Simulation summary

According to r2SCAN meta-GGA, KTbP2O7·2H2O (P2_1/c, monoclinic) has a minimum H–O interatomic distance of 0.97 Å, a minimum P–O interatomic distance of 1.51 Å, a minimum Tb–O interatomic distance of 2.26 Å and a minimum K–O interatomic distance of 2.69 Å.
According to r2SCAN+rVV10, La2GeTe (R-3m, rhombohedral) has a minimum La–Ge interatomic distance of 3.08 Å and a minimum La–Te interatomic distance of 3.31 Å.
At the r2SCAN meta-GGA level, YSc2ZrO (P4/mmm) shows a minimum Sc–O interatomic distance of 2.24 Å, a minimum Y–O interatomic distance of 2.50 Å and a minimum Y–Zr interatomic distance of 3.16 Å.
According to r2SCAN+rVV10, C7H11NO4S (P-1, triclinic) has a minimum H–O interatomic distance of 0.97 Å, a minimum H–N interatomic distance of 1.03 Å, a minimum C–H interatomic distance of 1.08 Å, a minimum C–C interatomic distance of 1.38 Å and a minimum O–S interatomic distance of 1.45 Å.
At the r2SCAN meta-GGA level, SnAl6Ga12 (R-3m, rhombohedral) shows a minimum Ga–Ga interatomic distance of 2.68 Å, a minimum Ga–Al interatomic distance of 2.70 Å and a minimum Ga–Sn interatomic distance of 2.82 Å.
At the r2SCAN+rVV10 level, Mn2TeS6 (C2/m) shows a minimum Mn–S interatomic distance of 2.32 Å and a minimum Te–S interatomic distance of 2.61 Å.
At the r2SCAN meta-GGA level, SnNb4B3 (P6_3/mmc, hexagonal) shows a minimum Nb–B interatomic distance of 2.24 Å and a minimum Nb–Sn interatomic distance of 2.96 Å.
At the r2SCAN meta-GGA level, Ru3CaB2 (P6/mmm, hexagonal) shows a minimum Ru–B interatomic distance of 2.18 Å and a minimum Ca–Ca interatomic distance of 2.93 Å.
According to r2SCAN meta-GGA, ZrAs2O7 (C2/c, monoclinic) has a minimum As–O interatomic distance of 1.66 Å and a minimum Zr–O interatomic distance of 2.06 Å.
According to r2SCAN meta-GGA, ZnMn2N (R3m, rhombohedral) has a minimum Mn–N interatomic distance of 2.03 Å and a minimum Mn–Zn interatomic distance of 2.71 Å.
According to r2SCAN meta-GGA, Sn2TlSbO8 (Cmmm, orthorhombic) has a minimum Sb–O interatomic distance of 1.97 Å, a minimum Sn–O interatomic distance of 2.05 Å and a minimum Tl–O interatomic distance of 2.16 Å.
At the r2SCAN meta-GGA level, In3RuSc6 (P2_1/m, monoclinic) shows a minimum Sc–Ru interatomic distance of 2.65 Å, a minimum Sc–In interatomic distance of 2.93 Å and a minimum Sc–Sc interatomic distance of 3.08 Å.
According to r2SCAN+U+rVV10, FeRbCsBr4 (P-1, triclinic) has a minimum Fe–Br interatomic distance of 2.43 Å, a minimum Rb–Br interatomic distance of 3.42 Å and a minimum Cs–Br interatomic distance of 3.59 Å.
According to r2SCAN+U+rVV10, MoTl2KCl6 (R-3m, rhombohedral) has a minimum Mo–Cl interatomic distance of 2.46 Å, a minimum K–Cl interatomic distance of 3.05 Å and a minimum Tl–Cl interatomic distance of 3.12 Å.
According to r2SCAN+rVV10, PbHCl3 (P-1) has a minimum H–Cl interatomic distance of 1.33 Å and a minimum Pb–Cl interatomic distance of 2.71 Å.
At the r2SCAN meta-GGA level, RuScSb2 (P4/nmm, tetragonal) shows a minimum Ru–Sb interatomic distance of 2.61 Å, a minimum Sc–Ru interatomic distance of 3.04 Å and a minimum Sb–Sb interatomic distance of 3.06 Å.